With PBE, we obtain for Sc substituting for Hf (next to 1 S and 5 Se) in a sheet of Hf2ZrS2Se4 (1 in 6) a calculated largest gap near EF of 0.576 eV and a calculated gap between the highest occupied and lowest unoccupied levels of 0.000 eV.
Calculations on the (001) surface of TiO2-II in Pbcn (9.8 Å film) with PBEsol yield an EA of 4.45 eV. Experimentally, TiO2 (phase not stated) has an electron affinity of 3.9 eV.